Calculated properties

| formula | method | remark | adsorption energy at the base of the step, with respect to an isolated atom (negative means binding) [eV] |
|---|---|---|---|
| single Hf atom adsorbed at a close-packed step of Rh(100) | GGA-PBEsol | the same calculation in r2SCAN+rVV10 missed its lab check on metal adatoms | -9.430 |
| single rhodium adatom at an A-type step, with its square microfacet, on Ni(111) | r2SCAN+rVV10 | this method missed its lab check on metal adatoms | -5.412 |
| a single Ni adatom at an A step (with a square microfacet) of Cu(111) | GGA-PBEsol | the same calculation in r2SCAN+rVV10 missed its lab check on metal adatoms | -4.591 |